Computed values

We ran rev-vdW-DF2 on the band of the torsion of OH bonded to Si (one mode per cell) at the reacting site before the step Hf-O-H* + HfCl4 → Hf-O-HfCl3* + HCl (earlier: HfCl4 binds at O-H and loses Cl as HCl, then H2O replaces the grafted group's Cl with OH, releasing HCl (three times)) on hydroxylated α-cristobalite SiO₂(101) (single silanols, 4.9 OH/nm²) (1.6 nm² supercell) (remark: not checked against measurements) and found that its per-cell infrared absorption intensity for light polarized normal to the surface is 18 km/mol.
When a free-standing (001) slab of tetragonal (P42/nmc) HfO₂ with 6 cation layers (indices for (a, b, c) = (3.6, 3.6, 5.2) Å, 2 HCl(ads) per 25 Å² on each side) is calculated with HSE06 on r²SCAN+rVV10 geometries (remark: not checked against measurements; the bare film is only metastable), the total-energy change on adsorption per HCl added to the pristine slab (negative if stabilizing) is -1.102 eV.
We ran hybrid DFT (HSE06) on the magnesium–chlorine complex (Mg_Zr–Cl_O) in monoclinic zirconium(IV) oxide (P2₁/c) (charge -2, spin 1/2, on the O site with 3 Zr at a mean 2.09 Å, about C1 symmetry, nucleus: Zr with 7 O at 2.07 to 2.27 Å, 3.18 Å from the atom with the most spin) (remark: not checked against measurements) and found that its ⁹¹Zr nuclear quadrupole coupling constant (NQCC) is -10.5 MHz and its EFG asymmetry parameter η is 0.74.
When a supported Mg_4 cluster on bare GaN(101̄0) (before reaction with the surface) is calculated with DFT (PBEsol) (remark: the same calculation in r2SCAN+rVV10 missed its lab check), the E(heaped or upright) − E(flat-lying) is 0.21 eV.
We ran one-shot HSE06 on r²SCAN+rVV10 orbitals and geometries on a free-standing (-111) film of 6 cation layers cut from monoclinic (P21/c) Hf0.5Zr0.5O2 (Hf and Zr in alternate planes, with 2 H2O taken up on each face, doped with 1 La for Hf and 1 interstitial H per 44 Å² cell, dopants in the second cation layer at the face with the higher vacuum level before doping) (remark: the same calculation in r2SCAN+rVV10 missed its lab check) and found that its ΔE_seg referenced to the film's central layers (negative if exothermic) is -0.146 eV per La.
We ran rev-vdW-DF2 on an ordered monolayer of the phosphonic acid C11H25O3P (R-PO(OH)2 → RPO3H* + H*, R = undecyl, H* on a surface anion) on clean AlN(101̄0) surface (remark: this kind of calculation missed its lab check; at one density or more, protons moved, so the layer isn't quite the equation's product; at one density or more, the molecules pull a cation off the surface, and may etch it) and found that its coverage Γ of lowest E per molecule (tested at 2.59, 3.24 and 4.32) is 3.24 molecules/nm².
We ran r²SCAN+rVV10 on the reaction Ti-O + H2 → Ti-H + H-O of one molecule with one Ti-O bond in SrTiO₃ in non-crystalline form (at one 1.84 Å bond picked for a low product, with the attacked Ti bonded to 5 O, and the leaving O to 1 Ti and 4 Sr at angles of 89°, 95°, 105° and 159° to the bond) (remark: a learned potential made the glass; other bonds change too) and found that its zero-point shift in the energy of the molecular precursor state at the bond (free gas and empty glass as reference) is 0.18 eV.
We ran r²SCAN+rVV10 on an S atom (in SH; bonded to H, and to 2 Zn of the surface) of reacted H2S (split into SH (on Zn) and H (on O)) on clean wz-ZnO(101̄0) surface (at a coverage of 0.75/nm²) (remark: other products may be lower) and found that its d(S–H) is 1.35 Å, its d_min(S_ads–Zn_surf) is 2.34 Å, its longest S–Zn bond length to the surface is 2.43 Å and its height h above the top non-H atom of the adsorbate-free slab is 1.9 Å.
We ran PBEsol at r²SCAN's lattice on a complex of silicon-site vanadium and a silicon-on-carbon antisite defect in 4H-carborundum (P6₃mc) (4H polytype, charge +3, Cs symmetry, local vibrational mode: the 3rd highest of 4, mostly of atoms other than the defect's Si, in a phonon gap) (remark: its lab check passed, but had no case like this) and found that its harm. freq. is 682 cm^-1.
When subsurface interstitial H under the Rh(100) surface (the most weakly bound atom of an adsorbed layer of 15.5 H atoms/nm² (9 per cell), with the others left on the surface, most stable site up to 2.15 Å deep) is calculated with RPBE on rescaled rev-vdW-DF2 geometries (remark: the same calculation in rev-vdW-DF2 missed its lab check on pure metals), the energy relative to the adsorbed state H* is 0.58 eV.
We ran DFT (r2SCAN) on a free-standing 0.8 nm diameter [110] nanowire of Al2Sc (Fd-3m) (15 atoms per repeat, as Al10Sc5) (remark: magnetic here, unlike the bulk, perhaps spuriously) and found that its mean bond-length relaxation (d_relaxed − d_ideal)/d_ideal from the ideal cut is -2.1 % and its maximum wire width measured from nucleus to nucleus is 6.8 Å.
When an O atom (bonded to 1 In and 3 Zn; 2.82 Å from the defect) at an O vacancy (charge 0; the missing O was bonded to 2 In and 2 Zn; nearest metals In at 1.5 Å, In at 2.0 Å, Zn at 2.5 Å, Zn at 2.9 Å and Zn at 3.0 Å) in indium zinc oxide (amorphous, 1 In per 3 Zn) is calculated with HSE06 on r²SCAN geometries (remark: such values missed their lab check; a learned potential made the glass; includes a lasting rearrangement of the glass; the sign means little, as η is near 1), the oxygen-17 quadrupolar coupling C_Q is -3.05 MHz.